First-principles data

Compound & Symmetry & Theory & Volume per atom [Å3/atom] \\
\hline
TbPd6Au & Fm-3m & r2SCAN & 16 \\
MnFeB & Ima2 & r2SCAN & 9 \\